Within PBE+D3(BJ), AlBiO3 [R-3] (+2.4% biaxial strain in the (0001) plane) is found to have a lowest optical phonon frequency at Γ (imaginary shown as negative) of 107.3 cm^-1. Within PBE, MgCo4Ge6 [I-42m] is found to have a heat of formation of -0.25 eV per atom.